Formula  System  Theory  Remark  Distance from O to its nearest bonded Mo neighbour [Å]  Longest O–Mo bond length [Å]  Interatomic distance of the O-Ta bond (substrate to adsorbate) [Å]
Mo(110)-(2×1)-O (θ = 1/2, 3-fold hollow sites)  surface O atom (bonded to 3 Mo, and to Ta of the adsorbate; 0.3 Å above the adsorbate-free surface's top heavy atom) beside intact adsorbed TaCl5, coverage 0.89 per nm²  r2SCAN+rVV10  at best metastable, as a reacted form is lower  2.13  2.25  1.96